Calculated properties

Calculations on tetragonal (P42/nmc) HfO2 co-doped with 6.25 at.% Si and 6.25 at.% Ce (cation basis) (stress-free, Hf28Si2Ce2O64 SQS supercell, one configuration) with r2SCAN+rVV10 (remark: the tetragonal cell is distorted, and is tetragonal only on average) yield a density of 9.830 g/cm³.
With LAK on r2SCAN geometries, we obtain for a Zn atom (bonded to 4 O; 3.24 Å from the defect) at an O vacancy holding two H (charge 0; as two H on metals; the missing O was bonded to 2 In, 1 Ga and 1 Zn; nearest metals Ga at 2.1 Å, In at 2.2 Å, Zn at 2.3 Å, In at 2.5 Å and Zn at 3.2 Å) in amorphous InGaZnO4 (remark: such values missed their lab check; a learned potential made the glass; the sign means little, as η is near 1) a quadrupole coupling C_Q of ⁶⁷Zn of -22.6 MHz.
With ωB97M-V/SMD//B3LYP-D4, we obtain for the fourth transition state in the aqueous cleavage of the Hf-O bond of Hf(OH)3-OAl(OH)2(H2O) (a cluster model of doped or mixed HfO2) by H2O2 (keeping its O-O bond) (3 further explicit waters, etchant at 1 mol/L, a path on which the metal first binds the new group; at this point: Hf-O breaks) a Hf-O Wiberg bond order (bond to the leaving group) of 0.06, an intrinsic atomic orbital charge on the central Hf of 1.78 e and an intrinsic atomic orbital charge on the leaving O of -0.92 e.
Calculations on the gas-phase reaction BMe2(vinyl) → BHMe2 + C2H2 with ωB97M-V//PBE0-D3(BJ) (remark: not checked against measurements) yield an activation enthalpy at 298 K (one step) of 217.8 kJ/mol, a Gibbs energy of activation at 298 K and 1 bar (one step) of 222 kJ/mol, a Gibbs energy of activation at 500 K and 1 bar (one step) of 222 kJ/mol and a Gibbs energy of activation at 700 K and 1 bar (one step) of 222 kJ/mol.
With optB88-vdW//rev-vdW-DF2, we obtain for SiCl on Mo(321) (1.11 nm² surface supercell) (remark: at best metastable in rev-vdW-DF2) a mean formation energy per adsorbate (0.9 per nm², against SiH4(g), HCl(g) and H2(g)) of -2.71 eV, a mean formation energy per adsorbate (2.7 per nm², against SiH4(g), HCl(g) and H2(g)) of -2.67 eV, a mean formation energy per adsorbate (3.6 per nm², against SiH4(g), HCl(g) and H2(g)) of -2.61 eV, a mean formation energy per adsorbate (5.4 per nm², against SiH4(g), HCl(g) and H2(g)) of -2.56 eV and a mean formation energy per adsorbate (10.8 per nm², against SiH4(g), HCl(g) and H2(g)) of -1.87 eV.
Calculations on aqueous [MoF3(OH)(H2O)2] (distorted octahedral, triplet) with ωB97M-V/SMD//B3LYP-D4 with no outer waters yield a HOMO energy of -8.676 eV, a LUMO energy (may be a diffuse state) of -0.116 eV, a continuum solvation energy of -164.5 kJ/mol and a dipole moment of 14.25 D.
Calculations on nitrogen at an interstitial site (N_i) in hexagonal Al3Ir intermetallic (space group P6_3/mmc, No. 194) with RPBE + defect scattering theory (remark: not checked against measurements; the lattice has imaginary phonons in one or more functionals; may not be converged with the cell's size) yield a residual resistivity in the dilute limit (averaged over directions) of 33.7 μΩ cm per at.%.
With r2SCAN+rVV10, we obtain for polar orthorhombic (Pca21) ZrO2 with Sr on 3.12% of the cation sites and compensating vacancies on 1.56% of the O sites ((001) film at +2% biaxial strain, one quasi-random Zr31SrO63 cell, uniform polarization reversal with oxygen crossing the cation planes, through Pbcm) (remark: this method missed its lab check; real films switch at far lower fields) an intrinsic coercive field from the path's steepest slope (forward) of 14.1 MV/cm and an intrinsic coercive field from the path's steepest slope (backward) of 14.1 MV/cm.
Calculations on the reaction N-H* + MoOF4 → N-MoOF3* + HF at a full inhibitor layer of acetylacetone (enol) (bound by Hacac + NH2* → C5H7O2* + NH3; 3.4 per nm²) on a-Si3N4 with 4.3 NH2/nm² and 4.3 NH/nm² (in-plane cell area 1.16 nm², pressure of the gas 10 Pa) with transition-state theory on r2SCAN+rVV10 (remark: not checked against measurements; its edge-sharing tetrahedra may be unusually reactive; one patch of a glass that a learned potential made; the slab has a lower form; with estimated vibrations) yield a Arrhenius activation energy of desorption of the gaseous product (400 °C) of 0.27 eV, a log10 of the prefactor of desorption of the gaseous product in s⁻¹ (400 °C) of 14.2 and a log10 of the rate constant of desorption of the gaseous product in s⁻¹ (400 °C) of 12.2.
Calculations on an O atom (bonded to 1 Ga and 3 Zn; 3.36 Å from the defect) at interstitial H (charge -1; as a hydroxyl; nearest metals Zn at 2.5 Å, Ga at 2.5 Å, In at 2.6 Å, Zn at 2.6 Å and Zn at 2.9 Å) in non-crystalline In–Ga–Zn oxide with [In]:[Ga]:[Zn] = 1:3:6 with LAK on r2SCAN geometries (remark: such values missed their lab check; a learned potential made the glass; metals trap two of the electrons, and in HSE06 such forms are almost never as stable as charge +1; includes a lasting rearrangement of the glass; the sign means little, as η is near 1) yield a quadrupole coupling C_Q of ¹⁷O of 1.69 MHz.
Calculations on Nb,N-codoped t-HfO2 (P42/nmc) with 3.12% Nb on the cation sublattice and 1.56% N on the anion sublattice (stress-free, Hf31NbO63N SQS supercell, one configuration) with r2SCAN+rVV10 (remark: not checked against measurements) yield a shortest edge of the pseudocubic cell of 5.046 Å, a middle edge of the pseudocubic cell of 5.046 Å and a longest edge of the pseudocubic cell of 5.179 Å.
With DFT (r2SCAN), we obtain for polar orthorhombic (Pca21) HfO2 ((001) film at -1% biaxial strain) (remark: not checked against measurements) a lattice constant a of 5.194 Å, a lattice constant b of 4.980 Å and a lattice constant c of 5.091 Å.
Calculations on a single gas-phase pair of neutral As and Mo atoms (lowest state found, a positive value means Mo is the positive end of the dipole) with scalar-relativistic r2SCAN yield a dipole moment (0.7 Å apart) of -0.69 D, a dipole moment (0.8 Å apart) of -0.85 D, a dipole moment (0.9 Å apart) of -1.06 D, a dipole moment (1 Å apart) of -1.03 D, a dipole moment (1.1 Å apart) of -0.40 D and a dipole moment (1.2 Å apart) of 0.64 D.
Calculations on an O atom (bonded to 1 In and 2 Ga; 3.85 Å from the defect) at an O vacancy (charge +2; the missing O was bonded to 1 In and 3 Ga; nearest metals In at 2.0 Å, Ga at 2.3 Å, Ga at 2.5 Å, Ga at 2.6 Å and Ga at 2.9 Å) in amorphous In-Ga-O with In:Ga = 1:1 with HSE06 on r2SCAN geometries (remark: such values missed their lab check; a learned potential made the glass) yield a quadrupole coupling C_Q of ¹⁷O of 4.47 MHz.
Calculations on the aqueous reaction with reactants HF and InCl2(SbH2)(H2O) and products InFCl2(H2O) and SbH3 (un-ionized molecules at 1 M in pure water, without explicit solvation) with r2SCAN-D4/SMD//B3LYP-D4 (remark: checked against only a few measurements; the continuum hydrates HF too weakly) yield a Gibbs energy of reaction at 25 °C of 30.9 kJ/mol.
With hybrid DFT (HSE06), we obtain for nitrogen on the aluminum site (N_Al) in w-aluminum nitride (charge -3, spin 1/2, about C1 symmetry, nucleus: N with 1 N at 1.34 Å and 2 Al at 1.79 to 1.97 Å, part of the defect and with the most spin) an isotropic ¹⁴N hyperfine coupling a of 22.6 MHz, an axial ¹⁴N hyperfine coupling b (A∥ = a + 2b) of 23.6 MHz, a quadrupole coupling eQVzz/h of ¹⁴N of -4.46 MHz, a field-gradient asymmetry η of 0.43, a net spin on the atom (in its Voronoi cell) of 0.443 electrons and a net s spin on the atom (in its PAW sphere) of 0.013 electrons.
Calculations on the band of the O-H stretch of OH bonded to two Al (the higher in wavenumber of 2 such; 2 modes per cell) at the reacting site before the step O-H* + MoOCl4 → O-MoOCl3* + HCl on hydroxylated α-Al2O3(0001), with 15.3 bridging OH per nm² (1.4 nm² cell) with rev-vdW-DF2 (remark: not checked against measurements) yield an infrared intensity (per cell, field normal to the surface) of 21 km/mol.
With scalar-relativistic CCSD(T), we obtain for a single gas-phase pair of neutral Ar and Sb atoms (lowest electronic state found, relative to the separated-atom limit) (remark: not checked against measurements) an interaction energy (1.5 Å apart) of 25.84 eV, an interaction energy (1.6 Å apart) of 17.96 eV, an interaction energy (1.8 Å apart) of 8.992 eV, an interaction energy (2 Å apart) of 4.875 eV, an interaction energy (2.2 Å apart) of 2.987 eV and an interaction energy (2.4 Å apart) of 2.127 eV.
Calculations on the reaction ZrCl4 → ZrCl3* + Cl* at a full inhibitor layer of butanethiol (bound by BuSH → C4H9S* + ½ H2; 5.6 per nm²), less one molecule per cell, on pristine TiN(100) (1.78 nm² surface unit cell) with r2SCAN+rVV10 (remark: an unconfirmed saddle; the inhibitors move aside, over an unknown barrier; the reference layer relaxed to a lower form) yield a Bader charge of the reacting Zr atom at the transition state of 2.17 e and a Bader charge of the reacting Cl atom at the transition state of -0.64 e.
With rev-vdW-DF2//r2SCAN+rVV10, we obtain for the reaction SiH2Cl2(g) → SiHCl2* + H* (dissociative adsorption; SiHCl2 goes to the As atom and H to the Si atom) at the two atoms of one dimer (bare Si and bare As) on clean Si(001) 2×1 (surface cell area 2.36 nm²) (remark: not checked against measurements) an adsorption energy before reaction (negative if bound) of -0.47 eV and a reaction energy (from the separated reactants to the product) of -1.17 eV.
With HSE06 + Boltzmann transport with a constant mean free path, we obtain for BaMg2Pb2 (space group P4/nmm) (r2SCAN structure) (remark: not checked against measurements) a transverse orbital magnetoresistance Δρ/ρ (averaged over three axes, with field times mean free path at 100 T nm) of 2.4 %, a transverse orbital magnetoresistance Δρ/ρ (averaged over three axes, with field times mean free path at 1000 T nm) of 110 %, a longitudinal orbital magnetoresistance Δρ/ρ (averaged over three axes, with field times mean free path at 100 T nm) of 1.4 % and a longitudinal orbital magnetoresistance Δρ/ρ (averaged over three axes, with field times mean free path at 1000 T nm) of 23 %.
Calculations on Au_W defect in a free-standing 2H-WS2 monolayer with hybrid DFT (HSE06) (remark: such sites, shapes and spins missed their lab check) yield a net spin moment (charge -1) of 0.0 μB, a distance from the Au atom to its nearest neighbour, S (charge -1) of 2.38 Å, a Bader charge of the Au atom (charge -1) of 0.17 e, a net spin moment (charge -2) of 1 μB, a distance from the Au atom to its nearest neighbour, S (charge -2) of 2.36 Å and a Bader charge of the Au atom (charge -2) of 0.19 e.
Calculations on a phosphorus–boron defect pair (P_Si–B_Si) in low quartz (silica) (charge +1, spin 1/2, about C1 symmetry, nucleus: Si with 4 O at 1.59 to 1.67 Å, 1.67 Å from the atom with the most spin) with r2SCAN on HSE06 geometries (remark: the isotropic part lacks core polarization) yield an isotropic ²⁹Si hyperfine coupling a of 19.0 MHz and an axial ²⁹Si hyperfine coupling b (A∥ = a + 2b) of -0.51 MHz.
With r2SCAN with semicore states, we obtain for an O atom (bonded to 2 In and 1 Zn at 1.95 to 2.11 Å) in amorphous In-Zn-O with In:Zn = 1:1 (no defects, quench #1) (remark: such values missed their lab check; a learned potential made the glass) a quadrupole coupling C_Q of ¹⁷O of 3.46 MHz.